First-principles data

Task: estimate the r2SCAN result for Mn3FeGe2F12 in C2.
Answer: avg. NN distance at the Ge site (6 neighbors) 2.318 Å

Q: What does r2SCAN give for Y4Hf3Ge3O18 in Cm?
A: The avg. NN distance at the Ge site (6 neighbors) is 1.913 Å.

Q: What does r2SCAN give for Mg2ZrGeN4 in P2/m?
A: The avg. NN distance at the Ge site (6 neighbors) is 2.117 Å.

Task: estimate the r2SCAN result for Zr2Nb2Ge3 in C2/m.
Answer: avg. NN distance at the Ge site (6 neighbors) 2.702 Å